DFT results

| formula | symmetry | theory | result |
|---|---|---|---|
| cubic silver oxide | - | DFT (r2SCAN) | mean Bader atomic volume of silver 21.2 Å^3; mean Bader atomic volume of oxygen 11.5 Å^3 |
| CrSbS₄ | C2/m | r2SCAN+rVV10 | magnetic moment 0.00 μ_B/atom |